amorphous oxide of In and Ga in the atomic ratio 1:5, O atom (bonded to 3 Ga at 1.88 to 1.92 Å), defect-free, quenched sample 4 by LAK on r²SCAN geometries (remark: such values missed their lab check; a learned potential made the glass) -> quadrupole coupling C_Q of ¹⁷O 5.05 MHz
amorphous oxide of Ga and Zn in the atomic ratio 5:1, O atom (bonded to 3 Ga; 3.75 Å from the defect) at interstitial H (charge -1; as H on metal; nearest metals Zn at 1.7 Å, Ga at 1.7 Å, Zn at 2.8 Å, Ga at 3.1 Å and Ga at 3.1 Å) by r²SCAN (remark: such values missed their lab check; a learned potential made the glass; usually not the lowest form at this charge; the sign means little, as η is near 1) -> quadrupole coupling C_Q of ¹⁷O 5.39 MHz, field-gradient asymmetry η 0.92
amorphous phase of In-Ga-Zn-O with 2:3:1 cation stoichiometry, O atom (bonded to 3 Ga; to 3 Ga and 1 Zn without the defect; 2.47 Å from the defect) at an O vacancy holding one H (charge -1; as H on metal; the missing O was bonded to 3 In and 1 Ga; nearest metals Ga at 2.0 Å, In at 2.3 Å, In at 2.3 Å, In at 2.4 Å and Ga at 2.8 Å) by HSE06 on r²SCAN geometries (remark: such values missed their lab check; a learned potential made the glass; it may ionize in a larger cell; metals trap two of the electrons, and in HSE06 such forms are almost never as stable as charge +1; includes a lasting rearrangement of the glass) -> quadrupole coupling C_Q of ¹⁷O 4.65 MHz